Task: estimate the r2SCAN+rVV10 result for the reaction Ge2H6(g) → GeH3* + GeH3* (dissociative adsorption; the two halves go to facing atoms of two dimer rows) at whichever two nearby dimer atoms give the lowest path (bare Ge and bare Ge) on clean strained Ge(001)-(2×1), ε∥ = −3.0% (periodic surface cell, 2.41 nm²).
Answer: zero-point vibrational energy (ZPVE) correction to the barrier height, measured from the adsorbed state 0.01 eV, zero-point energy correction to the transition-state energy relative to the separated reactants 0.01 eV, zero-point energy correction to the adsorption energy before reaction 0.00 eV and zero-point energy correction to the reaction energy from the separated reactants to the product 0.03 eV

Q: What does r2SCAN+rVV10 give for the etch step (*Si)SiF3 + HF(g) + H2O(g) → *SiH + H2O(g) + SiF4(g) (HF breaking the last Si-Si back bond, with H2O as the proton's relay; once the site has reacted with 2 HF) on Si0.5Ge0.5(100)-(2×1), with one H on each dimer atom (at a site where one Si atom starts bonded to F at 1.58, F at 1.59, F at 1.59, Si at 2.33 Å, 1.22 nm² cell) (remark: one random arrangement of the alloy)?
A: The ΔZPE of activation from the adsorbed state is 0.01 eV, the zero-point energy correction to the transition-state energy, relative to the separated reactants is 0.17 eV, the ΔZPE of co-adsorption of both reactants, pre-reaction is 0.16 eV and the change in zero-point energy from the separated reactants to the separated products is 0.02 eV.

Task: estimate the r2SCAN+rVV10 result for the reaction EtSH → SEt* + H* (dissociative adsorption) on clean Cu(111) (periodic surface cell, 0.88 nm²).
Answer: zero-point vibrational energy (ZPVE) correction to the barrier height, measured from the adsorbed state -0.14 eV, zero-point energy correction to the transition-state energy relative to the separated reactants -0.12 eV, zero-point energy correction to the adsorption energy before reaction 0.03 eV and zero-point energy correction to the reaction energy from the separated reactants to the product -0.03 eV

Q: What does r2SCAN+rVV10 give for the etch step *WBr2 + *Br → WBr3(g) (the W is an adatom, and takes Br from the terrace) on W(110) at a terrace loading of 3.5 Br/nm² (1.13 nm^2 surface supercell)?
A: The ΔZPE of the barrier is -0.01 eV.

Task: estimate the r2SCAN+rVV10 result for the reaction H* + H* → H2(g) (recombinative desorption) at neighbouring atoms of two dimers in one row (Si-H and Si-H) on Si(001)-(2×1):H with a single C atom directly beneath the reaction site (periodic surface cell, 2.36 nm²).
Answer: ZPE correction to the barrier -0.15 eV and zero-point energy correction to the reaction energy to the separated products -0.17 eV

Task: estimate the r2SCAN+rVV10 result for the etch step (*O)3Ge(OH) + HCl(g) → (*O)3GeCl + H2O(g) (HCl replacing OH; Ge in place of the reacting Si atom) on OH-terminated SiO2(101) (α-cristobalite, single silanols, 4.9 OH nm⁻²) (supercell cross-section 1.63 nm²).
Answer: ZPE correction to Ea (adsorbed state → TS) 0.05 eV, ZPE correction to the transition-state energy relative to the separated reactants 0.11 eV, ZPE correction to the reactant adsorption energy 0.06 eV and change in zero-point energy from isolated reactants to isolated products 0.04 eV

Q: What does r2SCAN+rVV10 give for the reaction SiH3* → SiH2* + H* (decomposition of an adsorbed fragment; the group's H moves to a surface Si atom that is three or more bonds from its site, and its Si atom bonds to a surface Si atom that is two bonds from its site) at the two atoms of one dimer (Si-SiH3 and Si-H) on otherwise clean Si(001)-2×1 under −3.0% in-plane strain (periodic surface cell, 2.22 nm²)?
A: The ZPE correction to the barrier is -0.07 eV.

Q: What does r2SCAN+rVV10 give for the etch step (*N)2(*NH)SiBr + HF(g) → (*N)2SiBrF···*NH2 (HF adding across the Si-N back bond (to *NH)) on β-Si3N4(0001) with 6.0 NH2 and 6.0 NH per nm² (1.50 nm² cell)?
A: The ZPE correction to Ea (adsorbed state → TS) is 0.03 eV, the ZPE correction to the transition-state energy relative to the separated reactants is 0.08 eV and the ZPE correction to the reactant adsorption energy is 0.05 eV.

Task: estimate the r2SCAN+rVV10 result for the reaction SiH3CH3(g) → SiH2CH3* + H* (dissociative adsorption) at the two atoms of one dimer (bare Ge and bare Ge) on bare Si0.75Ge0.25(001)-2×1 surface, epitaxially strained to silicon (−1.0%) (periodic surface cell, 2.36 nm²) (remark: one random arrangement of the alloy).
Answer: zero-point vibrational energy (ZPVE) correction to the barrier height, measured from the adsorbed state -0.04 eV, zero-point energy correction to the transition-state energy relative to the separated reactants -0.02 eV, zero-point energy correction to the adsorption energy before reaction 0.02 eV and zero-point energy correction to the reaction energy from the separated reactants to the product 0.03 eV

Task: estimate the r2SCAN+rVV10 result for the reaction O-H* + Hf(NMe2)4 → O-Hf(NMe2)3* + HNMe2 (first ligand exchange) on amorphous HfO2 with 6.7 OH per nm² (1.19 nm² cell) (remark: one patch of a glass that a learned potential made).
Answer: zero-point vibrational energy (ZPVE) correction to the barrier height, measured from the adsorbed state -0.09 eV, zero-point energy correction to the transition-state energy relative to the separated reactants -0.06 eV, zero-point energy correction to the adsorption energy before reaction 0.03 eV and zero-point correction to ΔE_rxn, from the separated reactants to the separated products 0.03 eV

Q: What does r2SCAN+rVV10 give for the ligand transfer F* + HI → I* + HF, which hands I to a top Zn atom (originally bonded to 4 F and 1 O) on fluorinated wurtzite ZnO(10-10), with 11.9 F per nm² (1.34 nm² cell) (remark: the surface is metastable, as it has a lower form)?
A: The ΔZPE of activation from the adsorbed state is -0.03 eV, the zero-point energy correction to the transition-state energy, relative to the separated reactants is 0.02 eV, the zero-point correction to the adsorption energy before reaction is 0.05 eV and the change in zero-point energy from the separated reactants to the separated products is 0.07 eV.

Task: estimate the r2SCAN+rVV10 result for the ligand transfer O* + TiF4 → O-TiF3* + F*, which hands F to a top In atom (originally bonded to 5 O) on bare bixbyite In2O3(111) (1.78 nm² cell).
Answer: ΔZPE of activation from the adsorbed state -0.02 eV, zero-point energy correction to the transition-state energy, relative to the separated reactants 0.01 eV and zero-point correction to the adsorption energy before reaction 0.03 eV

Q: What does r2SCAN+rVV10 give for the reaction SiMe3Cl → SiMe3* + Cl* (dissociative adsorption) on pristine TiN(100) surface (periodic surface cell, 1.16 nm²) (remark: its electronic state is in doubt)?
A: The zero-point vibrational energy (ZPVE) correction to the barrier height, measured from the adsorbed state is -0.04 eV, the zero-point energy correction to the transition-state energy relative to the separated reactants is -0.04 eV and the zero-point energy correction to the adsorption energy before reaction is 0.00 eV.

Q: What does r2SCAN+rVV10 give for the reaction N2H4(g) → N2H3* + H* (dissociative adsorption; N2H3 goes to the Al atom and H to the N atom) at two bonded surface atoms (bare Al and bare N) on clean AlN(10-10) (1.23 nm² cell)?
A: The zero-point vibrational energy (ZPVE) correction to the barrier height, measured from the adsorbed state is -0.10 eV, the zero-point energy correction to the transition-state energy relative to the separated reactants is -0.02 eV, the zero-point energy correction to the adsorption energy before reaction is 0.08 eV and the zero-point energy correction to the reaction energy from the separated reactants to the product is 0.07 eV.

Q: What does r2SCAN+rVV10 give for the etch step *NbCl + *Cl → NbCl2(g) (the Nb is an adatom, and takes Cl from the terrace) on Nb(110) with 3.3 Cl per nm² on its terrace (1.23 nm² cell) (remark: the saddle may be that of another motion)?
A: The ΔZPE of the barrier is -0.02 eV.

Task: estimate the r2SCAN+rVV10 result for the ligand transfer F* + HCl → Cl* + HF, which hands Cl to a top Hf atom (originally bonded to 6 F) on (100) surface of HfF4 (1.52 nm^2 surface supercell).
Answer: ΔZPE of activation from the adsorbed state -0.06 eV, zero-point energy correction to the transition-state energy, relative to the separated reactants 0.02 eV, zero-point correction to the adsorption energy before reaction 0.08 eV and change in zero-point energy from the separated reactants to the separated products 0.05 eV